{"formula": "Nb-Mn-Co compound NbMnCo2", "sg": "Fm-3m, #225", "xc": "r²SCAN", "reflectance at 450 nm [%]": 60, "reflectance at 550 nm [%]": 53, "reflectance at 633 nm [%]": 50, "reflectance at 650 nm [%]": 49}
{"formula": "Ti-Cu-Zn compound TiCuZn6", "sg": "P4/mmm, #123", "xc": "r²SCAN", "reflectance at 450 nm [%]": 55, "reflectance at 550 nm [%]": 61, "reflectance at 633 nm [%]": 58, "reflectance at 650 nm [%]": 60}
{"formula": "Sr-Ir-Zn-Sn compound Sr2Ir4ZnSn3", "sg": "P-4m2, #115", "xc": "r²SCAN", "reflectance at 450 nm [%]": 52, "reflectance at 550 nm [%]": 55, "reflectance at 633 nm [%]": 57, "reflectance at 650 nm [%]": 57}
{"formula": "Ca3Pd4Si4 (calcium palladium silicide)", "sg": "I-43m, #217", "xc": "r²SCAN", "reflectance at 450 nm [%]": 41, "reflectance at 550 nm [%]": 54, "reflectance at 633 nm [%]": 55, "reflectance at 650 nm [%]": 55}
{"formula": "HgGeSe", "sg": "P21/m, #11", "xc": "r2SCAN+rVV10", "reflectance at 450 nm [%]": 53, "reflectance at 550 nm [%]": 52, "reflectance at 633 nm [%]": 50, "reflectance at 650 nm [%]": 50}
{"formula": "Sc-Zn-In-Ga compound ScZnInGa", "sg": "Pmmm, #47", "xc": "r²SCAN", "reflectance at 450 nm [%]": 65, "reflectance at 550 nm [%]": 68, "reflectance at 633 nm [%]": 68, "reflectance at 650 nm [%]": 68}
{"formula": "Mo-Rh compound MoRh7", "sg": "Fm-3m, #225", "xc": "r²SCAN", "reflectance at 450 nm [%]": 76, "reflectance at 550 nm [%]": 77, "reflectance at 633 nm [%]": 78, "reflectance at 650 nm [%]": 78}
{"formula": "Ni-Ir-Zn compound NiIr2Zn3", "sg": "Cmmm, #65", "xc": "r²SCAN", "reflectance at 450 nm [%]": 50, "reflectance at 550 nm [%]": 54, "reflectance at 633 nm [%]": 54, "reflectance at 650 nm [%]": 54}
{"formula": "Rh2FeSb", "sg": "I4/mmm", "xc": "r²SCAN", "reflectance at 450 nm [%]": 53, "reflectance at 550 nm [%]": 54, "reflectance at 633 nm [%]": 51, "reflectance at 650 nm [%]": 51}
{"formula": "Mn2PaO6 (manganese protactinium oxide)", "sg": "I4/mmm, #139", "xc": "r2SCAN+U", "reflectance at 450 nm [%]": 21, "reflectance at 550 nm [%]": 23, "reflectance at 633 nm [%]": 22, "reflectance at 650 nm [%]": 24}
{"formula": "Ca-Mg-Pd compound Ca2MgPd2", "sg": "C2/c, #15", "xc": "r²SCAN", "reflectance at 450 nm [%]": 43, "reflectance at 550 nm [%]": 61, "reflectance at 633 nm [%]": 69, "reflectance at 650 nm [%]": 69}
{"formula": "La-Rh-Ga compound LaRhGa", "sg": "Pnma, #62", "xc": "r²SCAN", "reflectance at 450 nm [%]": 51, "reflectance at 550 nm [%]": 54, "reflectance at 633 nm [%]": 52, "reflectance at 650 nm [%]": 51}